Interstitial Ag in BN (F-43m) was studied in DFT-r2SCAN (remark: may be far off, from a poor partition), where its Q_Bader(Ag), q = +2 equals 0.75 e.